We ran HSE06 band edges on the r²SCAN+rVV10 line-up on a polar tetragonal (P4mm) PbTiO3(001) slab between the (001) faces of two short-circuited chromium electrodes (17 cation planes thick, ending in PbO, bcc Cr strained to fit the film, abrupt single-domain model) (remark: this method missed its lab check; carriers spilled into the film in r2SCAN+rVV10, so barriers and fields reflect a pinned band edge, not the interface) and found that its electron Schottky barrier height with polarization pointing away from the interface is 0.34 eV, its Schottky barrier for electrons Φ_Bn (P toward the contact) is 0.50 eV, its Schottky barrier for holes Φ_Bp (P away from the contact) is 2.61 eV and its φ_Bp at the interface where P points from the film into the electrode is 2.44 eV. When the O_i–H_i center in quartz (silicon dioxide) (space group P3221) (charge 0, C1 symmetry) is calculated with RPBE at r²SCAN's lattice, the H···O distance from the defect H atom to the nearest acceptor it points toward is 1.9 Å and the d(O–H) at the defect is 0.983 Å. We ran PBE0-D3(BJ)//ωB97X-D3(BJ) on dissociative electron attachment to gas-phase Al(GeH3)Cl2 producing AlCl2⁻ and GeH3 (remark: not checked against measurements) and found that its thermodynamic threshold energy at 0 K is 0.65 eV. We ran harmonic transition-state theory on r²SCAN+rVV10//rev-vdW-DF2 on the splitting of adsorbed Si2H6 into adsorbed SiH3SiH2 and one hydrogen adatom on the silicon-terminated (210) face of TiSi (axis lengths b < c < a) (remark: the same calculation in rev-vdW-DF2 missed its lab check on barriers; an adsorbate has partly split; the barrier may be far too high, as the path may not begin at the reactant's lowest pose) and found that its log₁₀ of the forward rate constant k_f (s⁻¹) at 200 °C is 8.3, its log₁₀ of the forward rate constant k_f (s⁻¹) at 300 °C is 9.3 and its log₁₀ of the forward rate constant k_f (s⁻¹) at 400 °C is 10.0. When the V_Si–P_Ge center in zinc-blende SiGe (an ordered alloy, charge -1, spin 1, about C3v symmetry) is calculated with HSE (remark: the ground state is unsure), the total germanium spin population is 1.31 electrons, the total phosphorus spin population is 0.01 electrons and the total silicon spin population is 0.67 electrons. We ran RPBE on r²SCAN geometries on vacancy-mediated migration of magnesium in titanium disilicide (TiSi2) (space group Fddd) (on Si's site, paired with a vacancy of Si, axes a < b < c) (remark: the same calculation in r2SCAN missed its lab check) and found that its diffusion activation energy at constant vacancy concentration is 0.61 eV. We ran r²SCAN on paired Ru and Si vacancies in Ru2Si (space group Pnma) (remark: not checked against measurements; its lowest form is 2 × Ru vacancy plus Ru on Si's site; a lower path may exist; uses lower magnetic states in which it wasn't relaxed) and found that its migration volume along a is 0.4 Å^3, its harmonic transition state theory (hTST) attempt frequency for jumps along a is 450 THz and its magnitude of the imaginary frequency at the saddle point for migration along a is 3.9 THz. We ran r²SCAN+rVV10 on the reaction SiH3Me → SiH2Me* + H* (opening one of the surface's Si-Si bonds; SiH3Me = methylsilane) on Si(110) covered by a monolayer of hydrogen (one atom bound to each uppermost Si) (1.25 nm² cell) (remark: not checked against measurements) and found that its final-state energy with products adsorbed, relative to reactants at infinite separation is 0.85 eV. We ran HSE on the N-for-O substitution in amorphous Ga-Zn oxide with 1 Ga to every 1 Zn (at an O site originally bonded to Ga at 1.79 Å, Zn at 1.90 Å, Zn at 1.95 Å) (remark: a learned potential made the glass; not checked against measurements, and a related check on crystals missed; one site in one model; includes a lasting rearrangement of the glass) and found that its (+/-) defect level above the top of the valence band is 1.70 eV. We ran RPBE//rev-vdW-DF2 on CH3C(O)CC(CH)O on Ir(211) (remark: the same calculation in rev-vdW-DF2 missed its lab check) and found that its formation energy taking CH4(g), H2O(g) and H2(g) as reference states is 7.24 eV. When an O atom (neighbours Ga at 1.81 Å (which has 4 O), In at 2.05 Å (5 O), In at 2.13 Å (6 O)) in amorphous InGaZnO4 (cooled at 3 K/ps) (defect-free, quenched sample 7) is calculated with r²SCAN (remark: not checked against measurements; a learned potential made the glass), the initial-state O 1s binding energy relative to the average for oxygen in the defect-free film is -0.09 eV. When C on Si's site next to interstitial H in 4H-SiC (space group P63mc) (on the quasi-cubic site of Si, net spin 1 μB at charge 0 and 0 μB at charge -1) is calculated with DD-r²SCAN (remark: such values missed their lab check), the spectral width of the emission at T = 0 K (h⁺ capture, initial q = -1) is 0.36 eV. We ran r²SCAN on a near-interface O vacancy with S incorporated in an amorphous Al2O3/bixbyite In2O3(001) stack (0.1 Å into the amorphous Al2O3 from interface 1) (remark: one site in one model; a nearby site is lower; a lower state of another sort isn't counted; a lower structure may be missing; not checked against measurements) and found that its passivation reaction energy (negative if exothermic) exchanging atoms with orthorhombic S8 (Fermi level at mid-gap of bixbyite In2O3) is 1.81 eV and its passivation reaction energy (negative if exothermic) from H2S, releasing H2 (Fermi level at mid-gap of bixbyite In2O3) is 2.09 eV. When a 3-atom manganese nucleus on the clean AlN(10-10) surface (lowest heaped or upright form) is calculated with r²SCAN+rVV10 (remark: the heaped form may be barely stable, or a saddle), the minimum Mn-Mn interatomic distance in the cluster is 2.59 Å, the nearest-neighbor distance to a surface N atom is 2.13 Å, the total Bader charge of the cluster is 1.20 e, the cluster net spin magnetic moment from Hirshfeld analysis is 3.8 μB and the adhesion energy of the cluster to the support, without cluster relaxation energy (positive = attractive) is 5.61 eV. We ran scalar-relativistic PBE0 on an isolated neutral Mo–Xe atom pair (lowest electronic state found, relative to the separate atoms) (remark: not checked against measurements) and found that its interaction energy at a separation of 2.4 Å is 1.655 eV, its interaction energy at a separation of 2.6 Å is 0.812 eV, its interaction energy at a separation of 2.8 Å is 0.405 eV, its interaction energy at a separation of 3 Å is 0.205 eV, its interaction energy at a separation of 3.25 Å is 0.087 eV and its interaction energy at a separation of 3.5 Å is 0.034 eV. When an isolated pair of neutral Ru and Xe atoms (lowest electronic state found, relative to the separate atoms) is calculated with scalar-relativistic MP2 (remark: not checked against measurements), the interaction energy at a separation of 2.6 Å is 0.215 eV, the interaction energy at a separation of 2.8 Å is 0.122 eV, the interaction energy at a separation of 3 Å is 0.022 eV and the interaction energy at a separation of 3.25 Å is -0.028 eV. When [SnF(OH)2]⁻ in aqueous solution (trigonal pyramidal, singlet) is calculated with ωB97M-V/SMD//B3LYP-D4 with no outer waters, the HOMO level is -8.460 eV, the LUMO level (possibly a diffuse orbital) is 1.059 eV, the continuum solvation energy is -297.5 kJ mol⁻¹ and the dipole moment μ about the centre of mass is 8.03 D. When the reaction HCl(g) → HCl(surface, split or whole) on initially bare Ge(100), with buckled dimers (p(2×2)), after adsorbing 1.6 HCl per nm² (1.28 nm² cell) is calculated with rev-vdW-DF2//r²SCAN+rVV10 (remark: r2SCAN+rVV10 missed its lab check on metals), the mean ΔE_rxn from zero up to this coverage is -1.59 eV and the mean ΔE_rxn from 0.8 nm⁻² up to this coverage is -1.60 eV. When self-trapped holes (a peroxide at charge +2) in amorphous In-Ga-Zn oxide (In:Ga:Zn = 1:2:1) (on atoms within a few Å of an O site at the top of the valence band, originally bonded to Ga at 1.92 Å, Zn at 1.92 Å, Zn at 1.95 Å, In at 2.41 Å, Fermi level at the conduction band minimum, against the perfect film) is calculated with HSE (remark: a learned potential made the glass; not checked against measurements, and a related check on crystals missed; one site in one model), the formation energy in charge state +2 is 2.71 eV. We ran r²SCAN+rVV10 with HSE06 band edges on Zn_i in 1T-hafnium disulphide (with the pure elements as reservoirs) (remark: a lower state may be missing; not checked against measurements) and found that its defect formation enthalpy with the Fermi energy at midgap is -0.71 eV and its lowest-formation-energy charge state at midgap is 2 e. We ran r²SCAN-D4//ωB97X-D3(BJ) on the gas-phase dissociative ionization e⁻ + W(CO)4(SMe2) → W(CO)3(SMe2)⁺ + CO + 2 e⁻ (remark: not checked against measurements) and found that its thermodynamic threshold energy at 0 K is 9.44 eV. We ran rev-vdW-DF2//r²SCAN+rVV10 on AlMe3 adsorbed on GaAs(100)-(2×2), ending in As-S pairs (coverage 0.78 per nm², intact) (remark: not checked against measurements; counts from the monomer, though the vapour can be largely dimers; at best metastable, as a reacted form is lower in r2SCAN+rVV10) and found that its electronic adsorption energy ΔE_ads, exothermic negative is -0.88 eV. We ran r²SCAN on r²SCAN+rVV10 geometries on a Pca2_1 HfO2 (111) slab in vacuum (4 cation layers) (polar axis c, with 1 × (OH⁻ added on the positive face and H⁺ added on the negative face) per 45 Å² cell) (remark: not checked against measurements) and found that its specific surface energy (mean of both faces, relative to the crystal and free H2O at 0 K) is 1.1 J m-2, its energy measured from the monoclinic (P21/c) bulk and a reservoir of free H2O at 0 K is 433.0 meV per cation, its energy of the uncleaved crystal above the bulk monoclinic phase (space group P21/c) is 61.7 meV per cation and its reaction energy ΔE per +/− charge pair deposited on the surfaces of the adsorbate-free slab, with H2O as reactant (negative if downhill) is -2.274 eV. We ran HSE06-D3(BJ)//r²SCAN+rVV10 on the reaction O-H* + Hf(NEtMe)4 → O-Hf(NEtMe)3* + HNEtMe (first ligand exchange) on hydroxylated bixbyite In2O3(111), with 3.4 bridging OH per nm² (1.78 nm² cell) (remark: not checked against measurements) and found that its ΔE_ads before reaction (negative if bound) is -2.13 eV, its reaction energy from separated reactants to separated products is -1.05 eV, its reaction energy for the lowest-energy site found, between separated reactants and separated products is -2.54 eV, its reaction energy from separated reactants to adsorbed products, before desorption is -2.20 eV and its desorption energy of the gas-phase product is 1.15 eV. We ran r²SCAN+rVV10 on free-standing 2H-MoS2 monolayer with W at the S site (remark: not checked against measurements) and found that its neutral defect formation energy referenced to bcc W and α-S is 6.62 eV. We ran a mean-field microkinetic model on RPBE//rev-vdW-DF2 (worse than guessing on published processes) on thermal ALD of CuAl2 on Al-terminated θ-CuAl2(001) from [CuI]3, then AlH3(N(CH3)3) (doses: 10 Pa for 2 s then 100 Pa for 10 s, with 5 s purges) (remark: this model missed its lab check; growth from the precursor alone may be false; saturation is unsure, as dense layers rebuild the surface; unlimited, CVD-like growth from an endless supply of gas, off the film's composition; the amount may depend on the film's assumed reach; the co-reactant alone keeps depositing its own metal) and found that its net Al gain per ALD cycle at a substrate temperature of 100 °C is 16000 atoms/nm², its net Cu gain per ALD cycle at a substrate temperature of 100 °C is 76 atoms/nm², its net Al gain per ALD cycle at a substrate temperature of 200 °C is 420000 atoms/nm², its net Cu gain per ALD cycle at a substrate temperature of 200 °C is 79 atoms/nm², its net Al gain per ALD cycle at a substrate temperature of 300 °C is 910000 atoms/nm² and its net Cu gain per ALD cycle at a substrate temperature of 300 °C is 82 atoms/nm². When a free-standing ZrO2 slab (parent phase: tetragonal P42/nmc, orientation: (100), cation layers: 8) (indexed on a 3.6 × 3.6 × 5.2 Å cell, with 1 NH3 taken up on each face per 37 Å² cell) is calculated with r²SCAN+rVV10 (remark: not checked against measurements; it may have no barrier to the lower form; sensitive to the arrangement of H; only metastable; the k-mesh can miss a band edge), the electron affinity from the bulk band edge for the surface with the higher vacuum level is 2.75 eV and the electron affinity E_vac − E_C (bulk E_C, lower of the two faces' vacuum levels) is 1.81 eV. We ran r²SCAN on the N-for-O substitution in amorphous In-Zn oxide with 1 In to every 3 Zn (at an O site originally bonded to Zn at 1.93 Å, Zn at 1.96 Å, In at 2.17 Å, Zn at 2.19 Å) (remark: a learned potential made the glass; not checked against measurements, and a related check on crystals missed; a single hole may be bound too weakly; one site in one model) and found that its (+/0) defect level below the bottom of the conduction band is 0.24 eV, its (0/-) defect level below the bottom of the conduction band is 0.25 eV, its (+/0) defect level above the top of the valence band is 0.70 eV and its (0/-) defect level above the top of the valence band is 0.69 eV. When the third transition state in the aqueous cleavage of the Si-N bond of Si(OH)3-NHSiH3 (a cluster model of silicon nitride) by water (helped by NH4⁺) (3 further explicit waters, etchant at 1 mol/L, associative path; at this point: Si-N breaks) is calculated with ωB97M-V/SMD//B3LYP-D4, the Si-N WBO (bond to leaving group) is 0.22, the IAO atomic charge at the Si centre is 1.89 e and the IAO charge on the leaving N is -0.97 e. We ran r²SCAN+rVV10 on an adatom of S on free-standing monolayer WS2 (2H) under 2% biaxial tension (remark: not checked against measurements) and found that its binding energy of the free neutral atom to the sheet (positive if bound) is 1.89 eV. When an O atom (bonded to 2 H, and to Si of the surface) of intact adsorbed H2O on bare CoSi2(111) slab whose topmost trilayer is Si–Co–Si (coverage 0.91 per nm²) is calculated with r²SCAN on r²SCAN+rVV10 geometries, the Bader atomic charge q(O) in the electronic ground state is -1.39 e, the Bader atomic charge q(O) in the core-hole final state, hole charge counted is -1.07 e and the screening electrons gained by the adsorbate with the core hole (Bader count, which overstates charge transfer) is 0.52. When SiH4 on dimer-reconstructed diamond(100) (2×1) with a single H on each dimer atom (coverage 0.99 per nm², intact) is calculated with RPA+rSE@PBEsol//r²SCAN+rVV10 (remark: not checked against measurements), the electronic adsorption energy ΔE_ads, exothermic negative is -0.16 eV.